DFT results

Task: estimate the ωB97M-V//ωB97X-D3(BJ) result for the gas-phase dissociation SbH2Br⁻ → SbHBr⁻ + H (remark: not checked against measurements).
Answer: dissociation energy at 0 K 2.09 eV

Task: estimate the transition-state theory on optB88-vdW//r²SCAN+rVV10 result for diethylzinc adsorbed on a full inhibitor layer of aniline (bound by aniline → C6H6N* + ½ H2; 2.6 per nm²) on Mo (110), bare (10 Pa gas pressure, 1.54 nm² cell) (remark: not checked against measurements; its electronic state is in doubt; with estimated vibrations).
Answer: log10 of the equilibrium site occupancy (fraction of sites) by the intact molecule at 250 °C, neglecting reactions -7.0

Task: estimate the HSE result for hexagonal B2 Lu1 Rh3 (space group P6/mmm) (remark: not checked against measurements).
Answer: AFS (sum of spin-up and spin-down) 24.5 Å⁻², average Fermi velocity 6.92 ×10⁵ m/s and g(EF), electronic density of states per atom at the Fermi level 0.319 states/(eV atom)

Task: estimate the r²SCAN result for Ge DB with Ge_2O backbonding near the Al2O3/Ge(001) interface (0.3 Å into the Ge from interface 2, the lower (001) face of Ge against Al2O3, total charge 0, reaction: Ge• + H2 → Ge-H + H) (remark: one path at one site in one model; the released atom ends up bonded, not free; an end point may not be fully relaxed; more than one step, with one saddle converged; the path dips below its start; not checked against measurements).
Answer: Ea,fwd 0.92 eV